Simulation summary

NiCo2Al3 (P4/mmm) by MS2 (remark: doubtful: it includes the strain energy of another functional's geometry) => E_form -0.6 eV atom⁻¹
ScMnCo4 (F-43m) by r2SCAN meta-GGA => E_form -0.3 eV atom⁻¹
BaN2 (C2/c) by HSE06 hybrid DFT => E_form -0.4 eV atom⁻¹ [expt.: formation enthalpy = -172 kJ/mol]
Nb2ZnC (P63/mmc) by WC (remark: doubtful: it includes the strain energy of another functional's geometry) => E_form -0.4 eV atom⁻¹
HfTaW (Imma) by PET-MAD-S 1.6 (machine-learned potential) => E_form -0.1 eV atom⁻¹
In2AlNAs2 (I-4m2) by SCAN+rVV10 => E_form -0.2 eV atom⁻¹
Ba3InO (Pm-3m) by rev-vdW-DF2 (remark: doubtful: it includes the strain energy of another functional's geometry) => E_form -1.4 eV atom⁻¹
LiCu3 (Pm-3m) by r2SCAN meta-GGA => E_form 0.0 eV atom⁻¹
V2PdCuS4 (P-3m1) by DFT-LDA (remark: doubtful: it includes the strain energy of another functional's geometry) => E_form -0.9 eV atom⁻¹
V3WAl2C2 (P3m1) by PET-OMat-S (machine-learned potential) => E_form -0.4 eV atom⁻¹
YSc3In2N6 (P3m1) by HSE06 hybrid DFT => E_form -1.2 eV atom⁻¹
W2CSi (Pmc21) by r2SCAN meta-GGA => E_form 0.2 eV atom⁻¹